Computed values

Mo(110) with one threefold-site O atom per two top-layer Mo atoms (2×1 periodicity), surface Mo atom (bonded to 2 O and 10 Mo, and to O of the adsorbate; 1.1 Å below the adsorbate-free surface's top heavy atom) beside intact adsorbed acetic acid, adsorbed at a surface density of 0.89 × 10¹⁴ per cm²
functional: r2SCAN+rVV10
shortest Mo–O bond length: 2.04 Å
longest Mo–O bond length: 2.08 Å
smallest bonded Mo–Mo distance: 2.62 Å
Mo-Mo bond length (max): 3.20 Å
d(Mo–O_ads): 2.31 Å